DFT results

With DD-RSH-CAM with spin-orbit coupling, we obtain for TaCu$_3$Te$_4$ in P$\bar{4}$3m a calculated E$_g$ of 1.81 eV.
Calculations on CaSn2O3 in Pnma with HSE06 hybrid DFT yield a calculated E$_g$ of 2.30 eV.